Calculated properties

[r2SCAN on HSE06 geometries] monoclinic zirconium(IV) oxide in P2₁/c, Ta–H complex (Ta_Zr–Hᵢ), charge state +1, total spin 1/2, approximate point group C1 (remark: this charge is never the stable one): integrated spin density summed over all H sites = 0.02 electrons, integrated spin density summed over all O sites = 0.24 electrons, integrated spin density summed over all Ta sites = 0.61 electrons, integrated spin density summed over all Zr sites = 0.13 electrons
[r2SCAN on HSE06 geometries] cubic Y2O3 in Ia-3, N on O's site next to interstitial H, charge +1, spin 1/2, about C1 symmetry (remark: this charge is never the stable one): integrated spin density summed over all H sites = 0.04 electrons, integrated spin density summed over all N sites = 0.69 electrons, integrated spin density summed over all O sites = 0.25 electrons, integrated spin density summed over all Y sites = 0.02 electrons
[DD-PBE0 on HSE06 geometries] zircon (ZrSiO₄), P–H complex (P_Si–Hᵢ), charge state -1, total spin 1/2, approximate point group C1 (remark: this charge is never the stable one): integrated spin density summed over all H sites = 0.00 electrons, integrated spin density summed over all O sites = 0.21 electrons, integrated spin density summed over all P sites = 0.01 electrons, integrated spin density summed over all Si sites = 0.02 electrons, integrated spin density summed over all Zr sites = 0.76 electrons